Calculated properties

## AlLiP2S6 in #15
r2SCAN+rVV10 results
ρ: 2.34 g cm⁻³
E_hull (compound itself excluded from the hull): -19 meV per atom
cohesive energy per atom: 3.86 eV/atom

## Ac2CuO4 in #139
r2SCAN+rVV10 results
maximum on-site magnetic moment: 0.50 μ_B
μ_0M_s: 0.00 T
min(E_non-FM) − EFM: -97 meV per magnetic atom

## Ag2Se3Si in #36
PBE results
magnetization M: 0.00 μB per atom

## BeO in F-43m
derived from r2SCAN and from AFQMC on cohesion (with the RPA's size correction) results
AFQMC cohesive energy density: 0.899 eV/Å³

## IrO4V in #113
r2SCAN+rVV10 results
ρ: 8.41 g cm⁻³
E_hull (compound itself excluded from the hull): 16 meV per atom
cohesive energy per atom: 5.81 eV/atom
density of states at the Fermi level: 0.13 per eV per atom

## O4PtRh2 in #131
r2SCAN results
magnetization M: 0.35 μB per atom

## CaClFeO2 in #63
r2SCAN+U results
maximum on-site magnetic moment: 2.57 μ_B
μ_0M_s: 0.00 T
min(E_non-FM) − EFM: -29 meV per magnetic atom

## MgAgAs-type AuScSn
r2SCAN+rVV10 results
ΔHf: -0.85 eV/atom

## Rh3Sn in #221
PBE results
ρ: 11.45 g cm⁻³
E_hull (compound itself excluded from the hull): 36 meV per atom
cohesive energy per atom: 5.31 eV/atom
density of states at the Fermi level: 1.11 per eV per atom

## PbI2 in I4/mcm
PBE results
ΔHf: -0.49 eV/atom
expt.: PbI2 (CdI2 type, P-3m1): formation enthalpy -41.85 kcal/mol, or -0.6049 eV/atom (298 K)

## AsCrS8 in #1
PBE results
V/N: 30.5 Å³ per atom

## FeMnO8W2 in #13
r2SCAN+U results
maximum on-site magnetic moment: 4.19 μ_B
μ_0M_s: 0.08 T
min(E_non-FM) − EFM: -6 meV per magnetic atom

## As2GdLi2Pt2 in #166
r2SCAN results
remark: the magnetic order is undecided
maximum on-site magnetic moment: 7.04 μ_B
μ_0M_s: 0.00 T
absolute DOS spin polarization at EF: 0.0 %
min(E_non-FM) − EFM: -1 meV per magnetic atom

## F2Tl in #14
r2SCAN+rVV10 results
ρ: 7.93 g cm⁻³
E_hull (compound itself excluded from the hull): 36 meV per atom
cohesive energy per atom: 3.39 eV/atom

## LiBaGaF6 in F-43m
PBE results
magnetization M: 0.00 μB per atom

## rhombohedral perovskite CuLaO3, start: r²SCAN
spin-polarised G0W0@r2SCAN (with PBEsol+U's spin-orbit coupling added) results
Eg (r²SCAN+G₀W₀+SOC): 1.13 eV
CBM spin splitting (G0W0+SOC, r²SCAN starting point): 0.00 eV
E(lowest empty d) − E_CBM (G₀W₀/r²SCAN + SOC): 0.00 eV

## Mg3BiN in Pm-3m
r2SCAN results
ρ: 5.79 g cm⁻³
cohesive energy per atom: 3.08 eV/atom

## K2Pt3S4 in #69
r2SCAN results
magnetization M: 0.00 μB per atom

## TlCr(SO4)2 in P-3
r2SCAN results
V/N: 13.9 Å³ per atom

## I3KPd in #10
r2SCAN results
calculated Eg: 1.12 eV

## CaCoGdO4 in #107
r2SCAN results
ρ: 6.65 g cm⁻³
cohesive energy per atom: 5.88 eV/atom

## Zn2(OH)4·3H2O in C2
r2SCAN results
magnetization M: 0.00 μB per atom

## PRuS in #14
an optimally tuned hybrid (PBE-based, with a spin-orbit correction) results
calculated band gap indirectness (E_dir − Eg) from the optimally tuned hybrid: 0.15 eV

## I2MoN2Y in #11
HSE06 results
calculated Eg: 1.09 eV